gaseous C2HCl3, name: trichloroethylene by ωB97M-V without VV10//ωB97X-D3(BJ) → permanent electric dipole moment 0.85 D, mean static electronic polarisability 10.3 Å^3
gaseous BH2(OiPr) by PBE0-D3(BJ) → permanent electric dipole moment 1.82 D, E_HOMO -8.48 eV, calculated ΔE_HOMO-LUMO 8.06 eV, zero-point energy (ZPE) 315.5 kJ mol⁻¹, S⦵(298 K) 325 J/(mol K), strongest IR band position (harmonic) 2642 cm-1
gaseous Li(triaz), triaz: 1,3-diisopropyltriazenido by PBE0-D3(BJ) → permanent electric dipole moment 3.66 D, E_HOMO -5.39 eV, calculated ΔE_HOMO-LUMO 4.65 eV, zero-point energy (ZPE) 536.2 kJ mol⁻¹, S⦵(298 K) 446 J/(mol K), strongest IR band position (harmonic) 1423 cm-1
gaseous Al(N(CH3)2)2(iPr-amd), iPr-amd: N,N'-diisopropylacetamidinate by PBE0-D3(BJ) → dipole moment (magnitude) 4.09 D, E_HOMO -5.22 eV, calculated E_LUMO − E_HOMO 4.82 eV, zero-point energy (ZPE) 1074.2 kJ mol⁻¹, standard absolute entropy, 298 K 669 J/(mol K)
gaseous CH3CF=CH2, name: 2-fluoropropene by ωB97M-V without VV10//ωB97X-D3(BJ) → permanent electric dipole moment 1.62 D, mean static electronic polarisability 6.04 Å^3
single gas-phase pair of neutral S and Hg atoms, lowest state found, positive when the dipole vector (− to +) points toward Hg by scalar-relativistic r2SCAN → μ at 0.3 Å separation 4.54 D, μ at 0.35 Å separation 4.88 D, μ at 0.4 Å separation 5.07 D, μ at 0.45 Å separation 4.93 D, μ at 0.5 Å separation 4.41 D, μ at 0.6 Å separation 2.51 D
an isolated pair of neutral Cd and Sb atoms, lowest electronic state found, positive if the Sb end is positive by scalar-relativistic r2SCAN → μ at 1.4 Å separation -0.57 D, μ at 1.5 Å separation -0.98 D, μ at 1.6 Å separation -1.34 D, μ at 1.8 Å separation -1.98 D, μ at 2 Å separation -2.50 D, μ at 2.2 Å separation -2.93 D
gaseous Ru(NHSi(NH2)3)(dmpd), dmpd: 2,4-dimethylpentadienyl by ωB97X-D3(BJ) → magnitude of the dipole moment 2.82 D